Compound; System; Functional; Remark; Stable charge state throughout the Ge band gap [e]
Ge DB (O_3 back-bonds) with added F near the GeO2/Ge(111) interface; in the amorphous GeO2, 5.9 Å away from interface 2; HSE06; "one site in one model; shallow levels aren't counted; a lower structure may be missing"; 0.00
interstitial O near the Ge(001)/Al2O3 interface; 6.7 Å into the Ge from interface 2, the lower (001) face of Ge against Al2O3, bonded to 2 Ge at charge 0; TASK; "one site in one model; shallow levels aren't counted"; 0.00